DFT results

* ZrSnMoSe6 in P-31c: optB88-vdW (remark: doubtful: it includes the strain energy of another functional's geometry) energy relative to the composition-weighted average of ZrSn2Se6 and ZrMo2Se6 in their P-31c forms -2.202 meV/atom